First-principles data

Calculations on TaCoNiZn [No. 216] with r2SCAN meta-GGA yield a plasma frequency of 3.22 eV, an rms electron group velocity at EF of 5.09 ×10⁵ m/s, a ρλ of 25.8 ×10⁻¹⁶ Ω m² and a transport spin polarization of 98 %.

With r2SCAN meta-GGA, we obtain for CrMn₂Ru₃ [No. 15] a plasma frequency of 2.25 eV, an rms electron group velocity at EF of 1.59 ×10⁵ m/s, a ρλ of 16.9 ×10⁻¹⁶ Ω m², an ωp,min of 2.07 eV, a ħω_p (max) of 2.46 eV and an electrical resistivity times electron mean free path (ρ·λ) for transport along the best axis of 14.7 ×10⁻¹⁶ Ω m².

With r2SCAN meta-GGA, we obtain for BaZn₂In [No. 160] a plasma frequency of 4.44 eV, an rms electron group velocity at EF of 5.52 ×10⁵ m/s, a ρλ of 17.3 ×10⁻¹⁶ Ω m², an ωp,min of 2.75 eV, a ħω_p (max) of 5.08 eV and an electrical resistivity times electron mean free path (ρ·λ) for transport along the best axis of 14.2 ×10⁻¹⁶ Ω m².

With r2SCAN meta-GGA, we obtain for Mg4AgIn3 [P4/mmm] a plasma frequency of 8.09 eV, an rms electron group velocity at EF of 12.3 ×10⁵ m/s, a ρλ of 9.80 ×10⁻¹⁶ Ω m², an ωp,min of 7.22 eV, a ħω_p (max) of 8.50 eV and an electrical resistivity times electron mean free path (ρ·λ) for transport along the best axis of 9.15 ×10⁻¹⁶ Ω m².

With r2SCAN meta-GGA, we obtain for Ca₂RhB₁₀ [No. 55] a plasma frequency of 3.10 eV, an rms electron group velocity at EF of 4.59 ×10⁵ m/s, a ρλ of 26.1 ×10⁻¹⁶ Ω m², an ωp,min of 2.29 eV, a ħω_p (max) of 3.97 eV and an electrical resistivity times electron mean free path (ρ·λ) for transport along the best axis of 17.7 ×10⁻¹⁶ Ω m².

With r2SCAN meta-GGA, we obtain for Rh₂AgB [No. 160] a plasma frequency of 6.08 eV, an rms electron group velocity at EF of 6.22 ×10⁵ m/s, a ρλ of 8.96 ×10⁻¹⁶ Ω m², an ωp,min of 5.85 eV, a ħω_p (max) of 6.19 eV and an electrical resistivity times electron mean free path (ρ·λ) for transport along the best axis of 7.82 ×10⁻¹⁶ Ω m².

With r2SCAN meta-GGA, we obtain for Sc₂ZrRu₃ [No. 123] a plasma frequency of 6.31 eV, an rms electron group velocity at EF of 7.32 ×10⁵ m/s, a ρλ of 9.50 ×10⁻¹⁶ Ω m², an ωp,min of 6.21 eV, a ħω_p (max) of 6.36 eV and an electrical resistivity times electron mean free path (ρ·λ) for transport along the best axis of 9.42 ×10⁻¹⁶ Ω m².

Calculations on Mg2NiAu8 [Immm] with r2SCAN meta-GGA yield a plasma frequency of 4.79 eV, an rms electron group velocity at EF of 6.41 ×10⁵ m/s, a ρλ of 14.6 ×10⁻¹⁶ Ω m², an ωp,min of 4.31 eV, a ħω_p (max) of 5.41 eV and an electrical resistivity times electron mean free path (ρ·λ) for transport along the best axis of 11.8 ×10⁻¹⁶ Ω m².